Q: What does DFT (PBEsol) give for Al substituting for Fe in L10 NiFe (space group P4/mmm) (1 in 16)?
A: The density of states within about 0.4 eV of the Fermi energy is 0.798 states/eV per atom, the spin polarization around the Fermi energy is -27.89 %, the net μ_spin per cell is 47.57 μ_B and the largest atomic spin magnetic moment is 2.562 μ_B.

Task: estimate the SevenNet-0 (machine-learned potential) result for V₂FePt₆ (space group P-62m) (remark: not the ground state; without LO-TO splitting).
Answer: highest Γ-point phonon frequency 198 cm⁻¹

Task: estimate the LDA (VWN) result for Al incorporated on the In sublattice (Al_In) (12-fold site) in YAgIn₅ (space group P4/mmm) (10% Al doping).
Answer: density of states within about 0.4 eV of the Fermi energy 0.418 states/eV per atom

Q: What does hybrid DFT (HSE06) give for the (1 0 0) facet of Cs₂HgClBr₃ (space group Immm) (10.9 Å thick film)?
A: The E_vac − E_CBM is 3.5 eV.

Q: What does mBEEF give for In incorporated on the Si sublattice (In_Si) (site 1 of 2) in GeSi₂N₄ (space group P2₁/m) (1 of 8 replaced)?
A: The net μ_spin per cell is 1 μ_B and the largest atomic spin magnetic moment is 0.222 μ_B.

Q: What does DFT (PBEsol) give for KAcSeTe (space group R3m)?
A: The conduction-band effective mass is 0.51 m0.

Q: What does DFT (r2SCAN) give for NiAl2O4 (space group Fd-3m)?
A: The spin polarization around the Fermi energy is -100 % and the largest atomic spin magnetic moment is 1.625 μ_B.

Q: What does DFT (PBEsol) give for Li incorporated on the Zn sublattice (Li_Zn) (site 2 of 2) in ordered Cd₀.₂₅Zn₀.₇₅Se (space group Pmm2) (1 of 12 replaced) (remark: doubtful)?
A: The energy of substitution is 0.1 eV.